First-principles data

crystal  space group  system  method  DOS near E$_F$ (about ±0.4 eV) [states/eV per atom]
tetragonal barium silicide Ba$_5$Si$_3$  P4/ncc  As-for-Si substitution (next to 1 Si), 1 out of 12  PBEsol  0.626